DFT results

## RbKNaSb (space group P-3m1)
DFT-PBEsol results
electron effective mass: 0.11 mₑ

## ordered In0.5Ga0.5As (space group Pmm2, no. 25), Al-for-In substitution (Al_In) (site 1 of 2), substituted fraction x = 1/6
PET-MAD-S 1.6 (machine-learned potential) results
substitution energy E_sub: -0.51 eV

## B5N4P (space group I-4, no. 82), S-for-N substitution (S_N), substituted fraction x = 1/16
DFT-HSE06 results
theoretical widest gap in the density of states around EF: 3.866 eV
theoretical energy gap between occupied and unoccupied states: 0.000 eV

## NbW4(100) surface (space group C2/m, no. 12), 13.0 Å slab
DFT-r2SCAN results
surface formation energy: 3.75 J/m^2

## BaP3 (space group C2/m)
PET-OMat-S (machine-learned potential) results
mean atomic volume: 25.4 Å3/atom

## Zr5Sb3Se (space group P63/mcm), neutral Zr vacancy (5-fold site), 36-atom cell, from the pure elements
DFT-PBEsol results
energy of formation: 1.36 eV

## ordered MgSe0.5Te0.5 (space group R-3m, no. 166), neutral missing Mg atom (v_Mg), calculated in a cell of 52 atoms
DFT-r2SCAN results
mean outward relaxation of the nearest neighbours around the defect: 0.065 Å
greatest distance moved by any host atom: 0.152 Å

## Ca2MgCu4(101) surface (space group I4/mcm, no. 140), 6.0 Å slab
DFT-PBEsol results
surface formation energy: 0.96 J/m^2

## Pd3S4 (space group Fd-3m, no. 227)
DFT-HSE06 results
density of states within about 0.4 eV of the Fermi energy: 0.245 states/eV per atom

## Pt3Al2 (space group P63/mmc), (0001) surface, 13.0 Å film
DFT-HSE06 results
theoretical bandgap energy: 0.00 eV

## CuS2 (space group R-3m), (10-10) surface, 8.4 Å film
vdW-DF-C09 results
remark: doubtful: it includes the strain energy of another functional's geometry
surface formation energy: 0.85 J/m^2

## Ba2TiRuO6 (space group P4/mmm, no. 123)
PBEsol+DMFT results
maximum dynamically screened moment of a d shell in the paramagnetic state: 0.989 Bohr magnetons
largest instantaneous d-shell magnetic moment: 1.778 Bohr magnetons

## PbBrI (space group Pnma), (001) surface, 10.6 Å film
HSEsol results
CBM depth below vacuum: 4.08 eV

## GeTeSe (space group P21/c, no. 14)
PBEsol+D3(BJ) results
remark: doubtful: it includes the strain energy of another functional's geometry
ΔHf: -0.03 eV per atom

## Ba2Au (space group Fd-3m)
DFT-PBEsol results
ΔHf: -0.48 eV per atom

## W6Nb5MoPt4 (space group I-42m, no. 121)
DFT-PBEsol results
mean atomic volume: 15.9 Å3/atom